[r²SCAN+rVV10] triclinic MoAu₅P₄ (molybdenum gold phosphide) [No. 2]: total magnetic moment per atom = 0.0 μB per atom
[rev-vdW-DF2] triclinic CuNb₂Br₂F₁₂ [No. 2] (remark: the magnetic order is undecided): total magnetic moment per atom = 0.0 μB per atom
[DFT-r2SCAN] tetragonal Nb-Ru-In-Sn compound NbRuIn₂Sn₃ [No. 132] (remark: the magnetic order is undecided): total magnetic moment per atom = 0.1 μB per atom
[DFT-r2SCAN] monoclinic Ta₄Si (tantalum silicide) [No. 13]: total magnetic moment per atom = 0.0 μB per atom
[r²SCAN+rVV10] ScMgGeP3 [R3m]: total magnetic moment per atom = 0.0 μB per atom
[r²SCAN+U] monoclinic chromium(III) fluoride [No. 14]: total magnetic moment per atom = 0.0 μB per atom
[DFT-r2SCAN] orthorhombic Fe-Ni-Sn compound Fe₄Ni₅Sn₉ [No. 65]: total magnetic moment per atom = 0.0 μB per atom
[DFT-r2SCAN] tetragonal Ti-Ir-Cu compound Ti₆IrCu [No. 139]: total magnetic moment per atom = 0.9 μB per atom
[DFT-r2SCAN] tetragonal Ga₄AlAs₅ (gallium aluminum arsenide) [No. 82]: total magnetic moment per atom = 0.0 μB per atom
[DFT-r2SCAN] monoclinic YTi₃N₅ (yttrium titanium nitride) [No. 8]: total magnetic moment per atom = 0.0 μB per atom
[DFT-r2SCAN] tetragonal Th₂MnFeCo₂Si₄ [No. 115] (remark: the magnetic order is undecided): total magnetic moment per atom = 0.3 μB per atom
[DFT-r2SCAN] cubic La-Tb-Mg-Al compound LaTbMgAl [No. 216] (remark: 4f moments left out): total magnetic moment per atom = 0.0 μB per atom
[DFT-r2SCAN] CrHf3N5 [P-1]: total magnetic moment per atom = 0.0 μB per atom
[r²SCAN+U+rVV10] tetragonal tungsten oxytetrachloride [No. 79]: total magnetic moment per atom = 0.0 μB per atom
[DFT-r2SCAN] hexagonal Mn₆InSb (manganese indium antimonide) [No. 187]: total magnetic moment per atom = 1.0 μB per atom
[DFT-r2SCAN] trigonal CaCo₂P₂ (calcium cobalt phosphide) [No. 164]: total magnetic moment per atom = 0.0 μB per atom
[r²SCAN+rVV10] monoclinic GeTaS₄ [No. 12]: total magnetic moment per atom = 0.0 μB per atom
[DFT-r2SCAN] tetragonal BaSnNbN₃ (barium tin niobium nitride) [No. 107]: total magnetic moment per atom = 0.0 μB per atom
[r²SCAN+rVV10] CdAlSbSe [Cc]: total magnetic moment per atom = 0.0 μB per atom
[r²SCAN+rVV10] monoclinic Sc₂SbS₇ [No. 5]: total magnetic moment per atom = 0.0 μB per atom
[r²SCAN+rVV10] rhombohedral CuC (copper carbide) [No. 166]: total magnetic moment per atom = 0.0 μB per atom
[r²SCAN+rVV10] trigonal germanium antimonide [No. 164]: total magnetic moment per atom = 0.0 μB per atom
[DFT-r2SCAN] Mn2RhO6 [P-31m] (remark: the magnetic order is undecided): total magnetic moment per atom = 0.0 μB per atom
[DFT-r2SCAN] monoclinic lanthanum monofluoride [No. 14] (remark: the magnetic order is undecided): total magnetic moment per atom = 0.0 μB per atom